Simulation summary

Q: What does r2SCAN+rVV10 give for amorphous HfO2 with a starting OH coverage of 6.7 nm⁻² and an adsorbed HF loading of 5.0 nm⁻² (periodic surface cell, 1.20 nm² in area) (remark: a rebuilt layer, which a real surface needn't reach; one patch of a glass that a learned potential made)?
A: The mean atoms-in-molecules (AIM) charge by Bader partitioning for added F with Hf coordination number 1 is -0.77 e and the mean length of the F-Hf bonds formed by added F with Hf coordination number 1 is 2.002 angstrom.

Task: estimate the r2SCAN+rVV10 result for rearranged OH-terminated amorphous InGaZnO4 after adsorption of 5.2 HCl/nm² (periodic surface cell, 1.16 nm² in area) (remark: a rebuilt layer, which a real surface needn't reach; one patch of a glass that a learned potential made).
Answer: mean atoms-in-molecules (AIM) charge by Bader partitioning for added Cl with Zn coordination number 1 -0.68 e and mean length of the Cl-Zn bonds formed by added Cl with Zn coordination number 1 2.270 angstrom

Task: estimate the r2SCAN+rVV10 result for aluminum (111) surface, bare before adsorption, with 7.3 × 10¹⁴ H atoms/cm² adsorbed (periodic surface cell, 0.83 nm² in area) (remark: a rebuilt layer, which a real surface needn't reach).
Answer: average Bader charge of added H bonded to 2 Al, at least one of which lies more than 0.6 Å above it -0.85 e and avg. H-Al bond length (added H bonded to 2 Al, ≥1 of them over 0.6 Å above it) 1.754 angstrom

Task: estimate the r2SCAN+rVV10 result for β-phase Si3N4(0001) with 6.0 nm⁻² NH2 and 6.0 nm⁻² NH, with 0.7 nm⁻² NH2 exchanged for Cl (periodic surface cell, 1.50 nm² in area).
Answer: mean atoms-in-molecules (AIM) charge by Bader partitioning for added Cl with Si coordination number 1 -0.81 e and mean length of the Cl-Si bonds formed by added Cl with Si coordination number 1 2.107 angstrom

Q: What does r2SCAN+rVV10 give for HCl-treated Al2O3(0001) (alpha phase, bare before treatment, 0.7 molecules adsorbed per nm²) (periodic surface cell, 1.37 nm² in area)?
A: The mean atoms-in-molecules (AIM) charge by Bader partitioning for added H with O coordination number 1 is 0.62 e and the mean length of the H-O bonds formed by added H with O coordination number 1 is 0.970 angstrom.

Task: estimate the r2SCAN+rVV10 result for initially bare α-quartz SiO2(0001), closed by siloxane bridges, after replacing 3.5 O per nm² by 2 F each (1.44 nm² cell) (remark: a rebuilt layer, which a real surface needn't reach).
Answer: mean atoms-in-molecules (AIM) charge by Bader partitioning for added F with Si coordination number 1 -0.86 e and mean length of the F-Si bonds formed by added F with Si coordination number 1 1.567 angstrom

Q: What does r2SCAN+rVV10 give for copper (111) surface, bare before adsorption, with 4.6 × 10¹⁴ H atoms/cm² adsorbed (periodic surface cell, 0.66 nm² in area)?
A: The mean Bader charge (added H bonded to 3 Cu, in an hcp hollow) is -0.29 e and the mean H-Cu bond length (added H bonded to 3 Cu, in an hcp hollow) is 1.724 Å.

Task: estimate the r2SCAN+rVV10 result for initially bare AlN(10-10), after replacing 1.1 N per nm² by 3 F each (0.93 nm² cell).
Answer: mean atoms-in-molecules (AIM) charge by Bader partitioning for added F with Al coordination number 1 -0.89 e and mean length of the F-Al bonds formed by added F with Al coordination number 1 1.660 angstrom

Task: estimate the r2SCAN+rVV10 result for the restructured bare (010) surface of β-Ga2O3 following adsorption of 15.3 molecules of HF per square nanometer (periodic surface cell, 1.37 nm² in area) (remark: a rebuilt layer, which a real surface needn't reach).
Answer: mean atoms-in-molecules (AIM) charge by Bader partitioning for added F with Ga coordination number 2 -0.76 e and mean length of the F-Ga bonds formed by added F with Ga coordination number 2 1.937 angstrom

Q: What does r2SCAN+rVV10 give for (111)-oriented bixbyite In2O3 fluorinated to 3.4 bridging F per nm² and then covered with 0.6 adsorbed HF per nm² (periodic surface cell, 1.78 nm² in area)?
A: The mean atoms-in-molecules (AIM) charge by Bader partitioning for added F with In coordination number 3 is -0.79 e and the mean length of the F-In bonds formed by added F with In coordination number 3 is 2.371 angstrom.

Q: What does r2SCAN+rVV10 give for initially bare monoclinic ZrO2(-111), after adsorbing 10.5 HF per nm² (1.33 nm² cell) (remark: a rebuilt layer, which a real surface needn't reach)?
A: The mean atoms-in-molecules (AIM) charge by Bader partitioning for added H with O coordination number 1 is 0.64 e and the mean length of the H-O bonds formed by added H with O coordination number 1 is 0.976 angstrom.

Task: estimate the r2SCAN+rVV10 result for initially clean Si(100)-p(2×2) with buckled dimers after adsorption of 6.8 Cl atoms per nm² (periodic surface cell, 1.18 nm² in area).
Answer: mean atoms-in-molecules (AIM) charge by Bader partitioning for added Cl with Si coordination number 1 -0.76 e and mean length of the Cl-Si bonds formed by added Cl with Si coordination number 1 2.058 angstrom

Task: estimate the r2SCAN+rVV10 result for initially clean rutile TiO2(110) with 5.2 adsorbed HCl molecules per nm² (periodic surface cell, 1.15 nm² in area) (remark: a rebuilt layer, which a real surface needn't reach; sensitive to the slab's thickness).
Answer: mean atoms-in-molecules (AIM) charge by Bader partitioning for added Cl with Ti coordination number 1 -0.60 e and mean length of the Cl-Ti bonds formed by added Cl with Ti coordination number 1 2.363 angstrom

Q: What does r2SCAN+rVV10 give for initially bare wurtzite ZnO(10-10), after adsorbing 6.0 HCl per nm² (1.34 nm² cell)?
A: The mean atoms-in-molecules (AIM) charge by Bader partitioning for added Cl with Zn coordination number 2 is -0.64 e and the mean length of the Cl-Zn bonds formed by added Cl with Zn coordination number 2 is 2.410 angstrom.

Task: estimate the r2SCAN+rVV10 result for initially clean Ge(100)-p(2×2) with buckled dimers after adsorption of 9.4 F atoms per nm² (periodic surface cell, 1.28 nm² in area) (remark: a rebuilt layer, which a real surface needn't reach).
Answer: mean atoms-in-molecules (AIM) charge by Bader partitioning for added F with Ge coordination number 1 -0.68 e and mean length of the F-Ge bonds formed by added F with Ge coordination number 1 1.719 angstrom

Q: What does r2SCAN+rVV10 give for Si0.5Ge0.5(100)-(2×1) with one H per dimer atom, after taking up 4.9 HF per nm² (periodic surface cell, 1.23 nm² in area) (remark: a rebuilt layer, which a real surface needn't reach; one random arrangement of the alloy)?
A: The mean atoms-in-molecules (AIM) charge by Bader partitioning for added H with Si coordination number 1 is -0.66 e and the mean length of the H-Si bonds formed by added H with Si coordination number 1 is 1.487 angstrom.